First-principles data

Sr2RuAlO6 in Fm-3m, cubic, +1% equibiaxial strain in (001) by HSE12s (remark: not the ground state) → maximum spin magnetic moment on a single atom 1.862 Bohr magnetons, strain energy E_s 2.421 meV per atom, mean in-plane normal stress in the tension-positive convention 3.408 GPa
La2InCuSi2 in P-6m2, hexagonal by vdW-DF-cx → heat of formation -0.52 eV/atom
ordered Mg0.5Zn0.5S0.5Se0.5 in Pmm2, orthorhombic, +1% equibiaxial strain in (001) by MS0 → volume 23.0 Å³/atom
tetragonal scheelite bismuth vanadate, -2% equibiaxial strain in (001) by evGW@r2SCAN → calculated min. direct gap 4.150 eV
CrAu5 in Pmmm, orthorhombic by PET-OMat-S (machine-learned potential) → volume 17.5 Å³/atom
AgHg2Cu3 in P-3m1, trigonal by PET-OMat-S (machine-learned potential) → single-crystal elastic constant C44 17.80 GPa, Poisson's ratio (Voigt–Reuss–Hill average) 0.408, longitudinal wave velocity of the polycrystalline aggregate 3.197 km s⁻¹, transverse wave speed c_T in a polycrystalline solid 1.262 km s⁻¹, elastic Debye temperature θ_D 168.8 K
CaZr2Pt2 in I4/mmm by HSEsol → calculated band-gap energy 0.00 eV
Ni9Ga2Ge in P-3m1 by PET-OMat-S (machine-learned potential) → volume 11.4 Å³/atom
NbW in Pmm2, orthorhombic by PET-OMAD-S (machine-learned potential) → volume 16.9 Å³/atom
ordered Ta0.75Nb0.25CoGe in P-43m, cubic by SevenNet-0 (machine-learned potential) → shear modulus (VRH average) 26.35 GPa, VRH-averaged elastic modulus E 74.62 GPa, highest zone-center phonon frequency of the computed cell 231.6 1/cm, ΔH_mix relative to NbCoGe (F-43m) and TaCoGe (F-43m) -1.909 meV per atom, Poisson's ratio (Voigt–Reuss–Hill average) 0.416, longitudinal wave velocity of the polycrystalline aggregate 4.254 km s⁻¹
Ca4Po3Te in Pm-3m, +3.6% biaxial strain in the (001) plane by r2SCAN+D3(BJ)-ATM → volume 35.8 Å³/atom
Cu2CdSnTe4 in I-42m, tetragonal, uniaxial strain ε = +1.6% along [001] by r2SCAN+rVV10 → volume 29.8 Å³/atom
BaSr2V2O8 in R3m, rhombohedral by DFT (r2SCAN) → heat of formation -3.12 eV/atom
wurtzite magnesium selenide, uniaxial [1-100] strain of +2.25%, laterally clamped by DFT (r2SCAN) (remark: without LO-TO splitting) → ω_max(Γ) 291 1/cm
L12 Ni3Ge, uniaxial strain ε = +0.8% along [111] by r2SCAN+rVV10 → density of states N(E) averaged over approximately E_F ± 0.2 eV 0.579 states/eV per atom, mean carrier speed at the Fermi energy 1.524 10⁵ m/s, strain energy E_s 0.676 meV per atom, longitudinal stress in uniaxial tension (+) or compression (−) 2.471 GPa
In4GeSb2S in I-42m, tetragonal by PET-MAD-S 1.6+D3(BJ) (machine-learned potential) → compression modulus 49 GPa
YNbO4 (yttrium niobate) in I4_1/amd, tetragonal, under +4.5% shear between [100] and [001] by DFT (r2SCAN) → strain energy E_s 3.027 meV per atom, shear stress 1.458 GPa
VNbC2 in I4_1/amd, tetragonal by DFT (PBEsol) → density of states N(E) averaged over approximately E_F ± 0.2 eV 0.503 states/eV per atom, shear modulus (VRH average) 209.2 GPa, VRH-averaged elastic modulus E 514.5 GPa, single-crystal elastic constant C11 680.7 GPa, single-crystal elastic constant C12 130.4 GPa, single-crystal elastic constant C13 135.9 GPa
Ba3Sr4O7 in Immm, orthorhombic, uniaxial [001] strain of -3.6%, laterally clamped by DFT (PBEsol) (remark: without LO-TO splitting) → ω_max(Γ) 451 1/cm
Cu3VSe3Te in R3m by DFT (PBEsol) → volume 21.7 Å³/atom
Cs2SrMgBi2 in P-4m2 by HSE12 → volume 44.3 Å³/atom
ordered GeS0.125Se0.75Te0.125 in Cmmm, orthorhombic by DFT (r2SCAN) → D_calc 5.624 g/cm3, nearest-neighbor distance averaged over all atoms 2.784 Å, lattice parameter along the a axis 7.969 Å, cell length b 22.58 Å, cell parameter along the c axis 3.987 Å, average Ge-site bond length (6 nearest neighbors) 2.821 Å
Cd2Si in Fm-3m, cubic by DFT (PBEsol) → frequency of the lowest Γ-point optical mode (negative values denote imaginary frequencies) 103.0 1/cm
ordered MgIn0.5Ga0.5 in P4/mmm, tetragonal by rVV10 → heat of formation -0.09 eV/atom